DFT results

r2SCAN+rVV10 gives C8H10O5 [P21] a mean atoms-in-molecules (AIM) basin volume for C of 8.1 Å³, a mean atoms-in-molecules (AIM) basin volume for H of 4.9 Å³ and a mean atoms-in-molecules (AIM) basin volume for O of 15.2 Å³.
r²SCAN predicts that LaCuZnGe2 [I-4m2] has a mean atoms-in-molecules (AIM) basin volume for La of 22.1 Å³, a mean atoms-in-molecules (AIM) basin volume for Cu of 15.2 Å³, a mean atoms-in-molecules (AIM) basin volume for Zn of 14.8 Å³ and a mean atoms-in-molecules (AIM) basin volume for Ge of 21.0 Å³.
r²SCAN predicts that MnRuSi2 [P4/mmm] has a mean atoms-in-molecules (AIM) basin volume for Mn of 10.5 Å³, a mean atoms-in-molecules (AIM) basin volume for Ru of 15.0 Å³ and a mean atoms-in-molecules (AIM) basin volume for Si of 10.2 Å³.
r²SCAN predicts that Eu7Cl2F12 [P-6] has a mean atoms-in-molecules (AIM) basin volume for Eu of 17.6 Å³, a mean atoms-in-molecules (AIM) basin volume for Cl of 26.9 Å³ and a mean atoms-in-molecules (AIM) basin volume for F of 13.2 Å³.
r²SCAN gives CsGaMo2O8 [P-3m1] a mean atoms-in-molecules (AIM) basin volume for Cs of 35.3 Å³, a mean atoms-in-molecules (AIM) basin volume for Ga of 6.7 Å³, a mean atoms-in-molecules (AIM) basin volume for Mo of 11.6 Å³ and a mean atoms-in-molecules (AIM) basin volume for O of 17.8 Å³.
r²SCAN gives Nb2NiP [P21/m] a mean atoms-in-molecules (AIM) basin volume for Nb of 14.2 Å³, a mean atoms-in-molecules (AIM) basin volume for Ni of 13.3 Å³ and a mean atoms-in-molecules (AIM) basin volume for P of 16.1 Å³.
r²SCAN gives Ta4Nb2W5 [P-1] a mean atoms-in-molecules (AIM) basin volume for Ta of 16.0 Å³, a mean atoms-in-molecules (AIM) basin volume for Nb of 15.0 Å³ and a mean atoms-in-molecules (AIM) basin volume for W of 18.4 Å³.
r²SCAN predicts that KGaP2O7 [P21/c] has a mean atoms-in-molecules (AIM) basin volume for K of 19.6 Å³, a mean atoms-in-molecules (AIM) basin volume for Ga of 6.7 Å³, a mean atoms-in-molecules (AIM) basin volume for P of 2.8 Å³ and a mean atoms-in-molecules (AIM) basin volume for O of 15.3 Å³.
r²SCAN predicts that rammelsbergite (NiAs2) [Pnnm] has a mean atoms-in-molecules (AIM) basin volume for Ni of 11.6 Å³ and a mean atoms-in-molecules (AIM) basin volume for As of 18.6 Å³.
r²SCAN predicts that EuYCuSeS2 [Cmcm] has a mean atoms-in-molecules (AIM) basin volume for Eu of 20.5 Å³, a mean atoms-in-molecules (AIM) basin volume for Y of 14.4 Å³, a mean atoms-in-molecules (AIM) basin volume for Cu of 13.5 Å³, a mean atoms-in-molecules (AIM) basin volume for Se of 29.5 Å³ and a mean atoms-in-molecules (AIM) basin volume for S of 28.9 Å³.
r2SCAN+rVV10 predicts that C19H15N3O2 [P-1] has a mean atoms-in-molecules (AIM) basin volume for C of 9.7 Å³, a mean atoms-in-molecules (AIM) basin volume for H of 6.6 Å³, a mean atoms-in-molecules (AIM) basin volume for O of 14.3 Å³ and a mean atoms-in-molecules (AIM) basin volume for N of 15.5 Å³.
r2SCAN+rVV10 gives AgHg2I [R3m] a mean atoms-in-molecules (AIM) basin volume for Ag of 23.3 Å³, a mean atoms-in-molecules (AIM) basin volume for Hg of 33.9 Å³ and a mean atoms-in-molecules (AIM) basin volume for I of 43.8 Å³.
r²SCAN predicts that K2ZnSiO4 [Pca21] has a mean atoms-in-molecules (AIM) basin volume for K of 18.2 Å³, a mean atoms-in-molecules (AIM) basin volume for Zn of 10.7 Å³, a mean atoms-in-molecules (AIM) basin volume for Si of 2.8 Å³ and a mean atoms-in-molecules (AIM) basin volume for O of 16.2 Å³.
r²SCAN predicts that Y5Si2As2 [Cmce] has a mean atoms-in-molecules (AIM) basin volume for Y of 16.7 Å³, a mean atoms-in-molecules (AIM) basin volume for Si of 30.1 Å³ and a mean atoms-in-molecules (AIM) basin volume for As of 34.3 Å³.
r²SCAN gives AlPO4 [P21] a mean atoms-in-molecules (AIM) basin volume for Al of 3.5 Å³, a mean atoms-in-molecules (AIM) basin volume for P of 2.6 Å³ and a mean atoms-in-molecules (AIM) basin volume for O of 19.2 Å³.
r²SCAN predicts that NdCuGe2 [Cmcm] has a mean atoms-in-molecules (AIM) basin volume for Nd of 20.4 Å³, a mean atoms-in-molecules (AIM) basin volume for Cu of 14.5 Å³ and a mean atoms-in-molecules (AIM) basin volume for Ge of 21.1 Å³.